CsMn4O8 (space group Cm) by DFT-r2SCAN -> density 5.45 g/cc, formation energy with respect to competing phases 55 meV/atom, cohesive energy 4.81 eV per atom